C_N in the TiN(001)–m-HfO₂(010)–TiN(001) capacitor stack with 3.7 surplus O per nm², outermost electrode layer at interface 1, site coordinated by 5 Ti, 9.4×10¹³ cm⁻² by HSE (remark: one site in one model; only its sign was checked against measurements) -> shift of the electron barrier (positive if the effective work function rises) 0.00 eV